Computed values

| compound | case | functional | remark | ¹⁷O quadrupolar coupling constant C_Q [MHz] |
|---|---|---|---|---|
| amorphous InGaZnO4 of low density (4.75 g/cm³) | O atom (bonded to 1 In and 3 Zn; 3.36 Å from the defect) at an O vacancy (charge 0; the missing O was bonded to 2 In, 1 Ga and 1 Zn; nearest metals Zn at 1.8 Å, Ga at 1.9 Å, In at 2.6 Å, In at 2.6 Å and Ga at 3.3 Å) | LAK on r2SCAN geometries | such values missed their lab check; a learned potential made the glass | -2.00 |